Calculated properties

| Crystal | Symmetry | System | Method | Remark | Energy of substitution [eV] |
|---|---|---|---|---|---|
| La4BiSb3 | Pm-3m | Te dopant on a Bi site, 1 in 4 | PBE | - | -1.45 |
| CuPt-ordered GaAlAs2 | R3m | Si substituting for Al, 1 in 7 | PW91 | doubtful: it includes the strain energy of another functional's geometry | 2.00 |